Calculated properties

We ran PET-OMAD-S (machine-learned potential) on tetragonal Ga2Ti2Hf (space group P4/mbm) and found that its elastic stiffness coefficient c44 is 89.09 GPa and its νH is 0.264. When trigonal Zn3CdSe2Te2 (space group P3m1) is calculated with Stillinger-Weber (force field), the elastic stiffness coefficient c44 is 26.45 GPa, the νH is 0.312, the polycrystalline longitudinal sound velocity is 4.285 km s⁻¹, the aggregate shear-wave velocity VS is 2.238 km s⁻¹ and the Debye temperature derived from elastic moduli is 249.5 K. We ran Stillinger-Weber (force field) on rhombohedral ZnCd4S4Te (space group R3m) and found that its elastic stiffness coefficient c44 is 30.75 GPa, its νH is 0.281, its polycrystalline longitudinal sound velocity is 4.762 km s⁻¹, its aggregate shear-wave velocity VS is 2.628 km s⁻¹ and its Debye temperature derived from elastic moduli is 297.2 K. We ran MEAM (force field) on tetragonal Ni2Mn (space group I4_1/amd) and found that its elastic stiffness coefficient c44 is 85.93 GPa, its νH is 0.328, its polycrystalline longitudinal sound velocity is 5.557 km s⁻¹, its aggregate shear-wave velocity VS is 2.809 km s⁻¹ and its Debye temperature derived from elastic moduli is 416.3 K. We ran EAM (force field) on tetragonal Pd2Pt2Co (space group I4/mmm) and found that its elastic stiffness coefficient c44 is 83.05 GPa, its νH is 0.381, its polycrystalline longitudinal sound velocity is 4.528 km s⁻¹, its aggregate shear-wave velocity VS is 1.988 km s⁻¹ and its Debye temperature derived from elastic moduli is 277.6 K. We ran PET-OMat-S (machine-learned potential) on RuCo3Cu (space group R3m) and found that its elastic stiffness coefficient c44 is 77.16 GPa, its νH is 0.290, its polycrystalline longitudinal sound velocity is 5.700 km s⁻¹, its aggregate shear-wave velocity VS is 3.099 km s⁻¹ and its Debye temperature derived from elastic moduli is 451.6 K. We ran MACE-MPA-0 (machine-learned potential) on hexagonal Al3PdCa3Ge2 (space group P-62m) and found that its elastic stiffness coefficient c44 is 52.50 GPa, its νH is 0.236, its polycrystalline longitudinal sound velocity is 5.422 km s⁻¹, its aggregate shear-wave velocity VS is 3.186 km s⁻¹ and its Debye temperature derived from elastic moduli is 382.4 K. When tetragonal NpYSb2 (space group P4/mmm) is calculated with PET-OMat-S (machine-learned potential), the elastic stiffness coefficient c44 is 15.80 GPa and the νH is 0.280.